When an Ir-on-Al substitution in AlN (charge -1, spin 3/2, about C3v symmetry, nucleus: Al with 4 N at 1.89 Å, 5.12 Å from the atom with the most spin) is calculated with r²SCAN on HSE06 geometries, the quadrupole coupling eQVzz/h of ²⁷Al is 0.85 MHz and the net spin on the atom (in its Voronoi cell) is 0.004 electrons.